Computed values

With B3LYP-D4/C-PCM, we obtain for the intermediate in the aqueous cleavage of the In-N bond of In(OH)F(H2O)-NHIn(OH)2(H2O) (a cluster model of InN) by HF with H3O⁺ (3 further explicit waters, etchant at 1 mol/L, its parts already together, a path on which the metal first binds the new group; at this point: with the bond whole and a new group other than water on the metal) a In-N distance (bond to the leaving group) of 2.191 Å. Calculations on a Zn atom (neighbours O at 1.95, 1.97 and 2.03 Å; H at 1.61 Å; nearest metal Zn at 2.80 Å; 1.61 Å from the defect) at interstitial H (charge -1; as H on metal; nearest metals Zn at 1.6 Å, Zn at 1.9 Å, In at 2.5 Å, Zn at 2.7 Å and In at 2.8 Å) in amorphous InGaZnO4 quenched at 3 K/ps with HSE06 on r2SCAN geometries (remark: such values missed their lab check; a learned potential made the glass; usually not the lowest form at this charge; includes a lasting rearrangement of the glass) yield a quadrupole coupling C_Q of ⁶⁷Zn of -6.8 MHz and a field-gradient asymmetry η of 0.48. With scalar-relativistic r2SCAN, we obtain for an isolated system of one neutral aluminum atom and one neutral argon atom (lowest electronic state found, classical scattering, repulsive part of the potential, Al projectile on a stationary Ar target, lab-frame energy) (remark: not checked against measurements) a nuclear stopping cross section (at 168 eV) of 265 eV Å², a nuclear stopping cross section (at 503 eV) of 404 eV Å², a nuclear stopping cross section (at 1675 eV) of 594 eV Å² and a nuclear stopping cross section (at 5026 eV) of 738 eV Å². With a collision-limit estimate on ωB97M(2)//PBE0-D3(BJ), we obtain for the gas-phase reaction WO(NH2)4 → WO(NH2)3 + NH2 (remark: not checked against measurements) a log10 of an upper bound on the high-pressure rate constant in s⁻¹ (200 °C) of -13.3, a log10 of an upper bound on the high-pressure rate constant in s⁻¹ (300 °C) of -7.6 and a log10 of an upper bound on the high-pressure rate constant in s⁻¹ (400 °C) of -3.7. Calculations on iridium cluster (n = 3) on a bare InP(110) substrate (lowest energy found, reactions with the surface allowed) with r2SCAN+rVV10 (remark: this method missed its lab check; may include a change of the surface itself; an atom lies within the surface; it reacts with the surface, and a lower structure may well be missing) yield an energy per atom relative to the bulk metal of 0.88 eV and a binding energy per atom against free atoms (positive if bound) of 6.70 eV. With HSE06, we obtain for the point defect Mg_{Si} in 4H-silicon carbide (ground-state configuration in each charge state) (remark: not checked against measurements) a relaxation volume (charge 0) of 7.5 Å³, a slope of the formation energy with tensile biaxial strain in the (001) plane (charge 0) of -149 meV/% and a slope of the formation energy with tensile strain under uniaxial stress along [100] (charge 0) of -59 meV/%. Calculations on Pbcn HfO2 with Si on 6.25% of cation sites and uncompensated O vacancies on 1.56% of O sites (fully relaxed Hf30Si2O63 supercell, one special quasi-random structure) with r2SCAN (remark: not checked against measurements) yield a shortest edge of the pseudocubic cell of 4.900 Å, a middle edge of the pseudocubic cell of 5.135 Å and a longest edge of the pseudocubic cell of 5.616 Å. With transition-state theory on r2SCAN+rVV10, we obtain for the reaction O-H* + SiMe3(NEt2) → O-SiMe2(NEt2)* + CH4 (first ligand exchange) on α-cristobalite SiO2(101) surface with a single-silanol density of 4.9 nm⁻² (1.63 nm² simulation cell) (remark: this method missed its lab check on barriers) a log10 of the rate constant of crossing the barrier in s⁻¹ (from the adsorbed state, 100 °C) of -13.0, a log10 of the rate constant of crossing the barrier in s⁻¹ (from the adsorbed state, 200 °C) of -7.5, a log10 of the rate constant of crossing the barrier in s⁻¹ (from the adsorbed state, 300 °C) of -3.9 and a log10 of the rate constant of crossing the barrier in s⁻¹ (from the adsorbed state, 400 °C) of -1.4.